α-cristobalite germanium dioxide(100) (P4_12_12, No. 92), 7.5 Å film | PBEsol+D3(BJ) (remark: doubtful: it includes the strain energy of another functional's geometry) | surface energy: 0.49 J/m²
TaTiC2(110) (P4/mmm, No. 123), 6.6 Å film | revPBE (remark: doubtful: it includes the strain energy of another functional's geometry) | surface energy: 1.42 J/m²
molybdenum mononitride(10-10) (P6_3/mmc, No. 194), 9.9 Å film | r2SCAN+rVV10 (remark: doubtful: it includes the strain energy of another functional's geometry) | surface energy: 2.49 J/m²
TiSiC2 (P3m1), (11-20) surface, 6.5 Å film | MACE-MPA-0+D3(BJ) (machine-learned potential) | surface energy: 2.41 J/m²
InGaAsSb(11-20) (R3m, No. 160), 6.5 Å film | DFT-PBE | surface energy: 0.34 J/m²
CoNiB2 (Pmn21), (100) surface, 8.9 Å film | DFT (LDA) (remark: doubtful: it includes the strain energy of another functional's geometry) | surface energy: 3.40 J/m²
CsGeBr2Cl (Cm), (010) surface, 12.0 Å film | DFT-r2SCAN | surface energy: 0.09 J/m²
GaAl2PAs2(010) (Imm2, No. 44), 12.0 Å film | PET-OMAD-S (machine-learned potential) | surface energy: 0.80 J/m²
θ-alumina(001), 5.5 Å film | DFT-PBEsol | surface energy: 1.16 J/m² [experiment: Al2O3 (phase not stated): mean surface energy 0.905 J/m² (polycrystal)]
Al2Si2O7 (C2/c), (001) surface, 4.4 Å film | rigid-ion Morse (force field) | surface energy: 2.35 J/m²
aluminum(111), 9.2 Å film | RPBE+D3 | surface energy: 1.10 J/m² [experiment: Al (Fm-3m): mean surface energy 1.14 J/m² (in ultra high vacuum or helium)]
B3 magnesium oxide(110), 9.8 Å film | DFT-PBE | surface energy: 1.32 J/m² [experiment: MgO (phase not stated): surface energy 1.2 J/m² (single crystal, effective cleavage initiation energy, approximate mean, precracked and tested at 77 K, double-cantilever beam cleavage)]
tetragonal BaNi2As2(100) (I4/mmm, No. 139), 8.2 Å film | DFT-PBE | surface energy: 0.79 J/m²
copper(111), 6.2 Å film | DFT-PBEsol | surface energy: 1.70 J/m² [experiment: Cu (Fm-3m): mean surface energy 1.65 J/m² (solid-vapor)]
Cd5HgSe3Te3(010) (Cm, No. 8), 6.7 Å film | DFT-PBE (remark: doubtful: it includes the strain energy of another functional's geometry) | surface energy: 0.23 J/m²
ordered PdGe0.5Si0.5(010) (Pmc2_1, No. 26), 18.8 Å film | optB86b-vdW (remark: doubtful: it includes the strain energy of another functional's geometry) | surface energy: 1.77 J/m²
cubic strontium fluoride(111), 9.9 Å film | DFT (LDA) (remark: doubtful: it includes the strain energy of another functional's geometry) | surface energy: 0.53 J/m² [experiment: surface energy 0.356 J/m² (single crystal, (111) face, cleavage)]
D0a TaNi3(100), 4.2 Å film | PET-OMat-S (machine-learned potential) | surface energy: 2.25 J/m²
silica(010) (Cc, No. 9), 13.2 Å film | DFT (LDA) (remark: doubtful: it includes the strain energy of another functional's geometry) | surface energy: 1.96 J/m² [experiment: SiO2 (phase not stated): mean surface energy 0.287 J/m²]
HfPdAl(110) (F-43m, No. 216), 10.9 Å film | DFT (LDA) (remark: doubtful: it includes the strain energy of another functional's geometry) | surface energy: 1.76 J/m²
CSi2 (Imm2), (100) surface, 9.7 Å film | BLYP (remark: doubtful: it includes the strain energy of another functional's geometry) | surface energy: 1.10 J/m²
MnZn4Se5(11-20) (R3m, No. 160), 4.1 Å film | DFT-r2SCAN | surface energy: 0.36 J/m²
NiAs-type CrSb (P63/mmc), (11-20) surface, 7.9 Å film | DFT-PBE (remark: doubtful: it includes the strain energy of another functional's geometry) | surface energy: 1.02 J/m²
Na2LiGaAs2(110) (Cmce, No. 64), 9.2 Å film | PBE+D3 (remark: doubtful: it includes the strain energy of another functional's geometry) | surface energy: 0.76 J/m²
AgInSTe (R3m), (11-20) surface, 5.9 Å film | DFT-PBEsol | surface energy: 0.54 J/m²
HfTiTaN3 (P3m1), (11-20) surface, 9.2 Å film | DFT-PBE (remark: doubtful: it includes the strain energy of another functional's geometry) | surface energy: 2.50 J/m²
D019 Ti3Sn (P63/mmc), (0001) surface, 9.5 Å film | AM05 (remark: doubtful: it includes the strain energy of another functional's geometry) | surface energy: 1.81 J/m²
KIn4 (I4/mmm), (100) surface, 9.9 Å film | DFT (LDA) (remark: doubtful: it includes the strain energy of another functional's geometry) | surface energy: 0.55 J/m²
Ga3PAs2(010) (Imm2, No. 44), 18.0 Å film | PET-OMat-S+D3(BJ) (machine-learned potential) | surface energy: 0.83 J/m²
PdNi2 (C2/c), (001) surface, 10.5 Å film | EAM (force field) | surface energy: 1.56 J/m²
NbVAsP(100) (Imm2, No. 44), 10.0 Å film | SevenNet-0 (machine-learned potential) | surface energy: 1.62 J/m²
Sn2Si3C2Ge3(11-20) (R3m, No. 160), 5.6 Å film | SevenNet-l3i5 (machine-learned potential) | surface energy: 0.41 J/m²